DFT results

At the RPBE ΔSCF on r2SCAN+rVV10 geometries level, a surface Ru atom (bonded to 6 Al and 4 Ru, and to Mo of the adsorbate; level with the adsorbate-free surface's top heavy atom) beside reacted MoOCl4 (split into Cl3MoO (on Al and Ru) and Cl (on Al and Ru)) on pristine RuAl(110) (adsorption density 1.00 nm⁻²) (remark: its lab check passed, but had no case like this; other products may be lower) shows a Ru 3d5/2 BE shift from the substrate signal of 0.58 eV.
According to RPBE//r2SCAN+rVV10, the etch step (*O)2Si(OH)2 + COF2(g) → (*O)2SiF(OH) + COF(OH)(g) (COF2 replacing OH) on hydroxylated α-quartz SiO<sub>2</sub>(0001) with 9.7 geminal silanols per nm² (1.44 nm² surface cell) (remark: not checked against measurements) has a pre-reaction adsorption energy, negative for a bound state of 0.13 eV, a reaction energy from the separated reactants to the separated products of -0.55 eV, an energy of reaction from the isolated reactants to the adsorbed products, without desorption of -0.83 eV and a product desorption energy of 0.28 eV.
At the ωB97M-V without VV10//ωB97X-D3(BJ) level, gaseous ReF5 (name: rhenium pentafluoride) shows a permanent dipole moment of 0.01 D.
At the LAK ΔSCF on r2SCAN geometries level, an In atom (with a share of the trapped electrons; neighbours O at 2.14, 2.14, 2.39 and 2.46 Å; nearest metal Zn at 2.60 Å; 1.85 Å from the defect) at an O vacancy holding one H (charge -1; as H on metal; the missing O was bonded to 2 In and 2 Zn; nearest metals Zn at 1.6 Å, In at 1.9 Å, Zn at 2.3 Å, In at 2.8 Å and Zn at 3.5 Å) in amorphous In-Ga-Zn-O (In:Ga:Zn = 1:1:2) (remark: not checked against measurements; a learned potential made the glass; metals trap two of the electrons, and in HSE06 such forms are almost never as stable as charge +1; without the cell's charged background, about 0.2 eV higher per unit of positive charge) shows an E<sub>B</sub>(In 3d) − ⟨E<sub>B</sub>(In 3d, defect-free film)⟩ of -0.40 eV.